Simulation summary

Hg3ZnAs2Br2 (space group Pc), wavelength: 355, thickness: 2000, diameter: 80, bias: 5, gap: HSE06, bands: semilocal by HSE06, with r2SCAN's spin-orbit correction => calculated band gap in the photodiode 2.26 eV
Sc2AlB6 (space group P6/mmm) by r2SCAN => net magnetic moment 0.00 μB per atom